Simulation summary

| Compound | Space group | Case | Method | Remark | Dimensionless Huang–Rhys coupling constant S for the defect relaxing in charge state +2 from its charge +1 geometry | ħΩ (charge +2, +2/+1 configuration coordinate) [meV] | Dimensionless Huang–Rhys coupling constant S for the defect relaxing in charge state +1 from its charge +2 geometry | ħΩ (charge +1, +2/+1 configuration coordinate) [meV] | PL FWHM (0 K, electron capture, initial charge +2) [eV] |
|---|---|---|---|---|---|---|---|---|---|
| hexagonal gallium mononitride | - | As_N–B_Ga center, net spin moment: 0 μB for charge +2, 1 μB for charge +1 | DD-r2SCAN | one vibration describes it poorly; such values missed their lab check | 18 | 33 | 49 | 41 | 0.48 |
| zinc-blende gallium monoarsenide | F-43m, cubic | O_As–H_i center, net spin moment: 0 μB for charge +2, 1 μB for charge +1 | HSE06 | one charge is never the lowest (negative U); one vibration describes it poorly; such values missed their lab check | 22 | 26 | 19 | 27 | 0.10 |